DFT results

When the band of the Si-O stretch of OH bonded to Si (mixed with the bend of OH bonded to Si; motion of the slab's own bonds; the higher in wavenumber of 2 such; one mode per cell) at the reacting site after the step O-H* + SiMe3(OEt) → O-SiMe2(OEt)* + CH4 on amorphous SiO2 with 4.1 OH per nm² (1.5 nm² cell) is calculated with r2SCAN+rVV10 (remark: not checked against measurements; one small patch, and a learned potential made the glass; the product may have lower forms), the infrared intensity per cell for polarization perpendicular to the surface is 120 km/mol.